| Compound | System | Method | Remark | Result |
|---|---|---|---|---|
| α-cristobalite SiO2(101) with 4.9 single silanols per nm² | C atom (bonded to 3 H and Al; one of 2 alike) of intact adsorbed AlHMe2, coverage 0.61 per nm² | r2SCAN ΔSCF on r2SCAN+rVV10 geometries | its lab check passed, but had no case like this | C 1s core ionization energy (relative to the vacuum level of the surface with no adsorbate, calibrated using one experimental peak) 288.63 eV |
| Ru(0001) slab with an ordered (2×2) overlayer of O adatoms in threefold hcp positions (¼ monolayer) | C atom (bonded to O and Ru, and to 3 Ru of the surface; one of 2 alike) of intact adsorbed RuCpEt(CO)2, coverage 0.99 × 10¹⁴ cm⁻² | RPBE ΔSCF on r2SCAN+rVV10 geometries | its lab check passed, but had no case like this; at best metastable, as a reacted form is lower | carbon 1s electron binding energy below the Fermi level after calibration against a single experimental peak 285.46 eV |